DFT results

At the r2SCAN level, Ni4Zn3As in Im-3m, No. 229 shows a calculated band gap of 0.0 eV.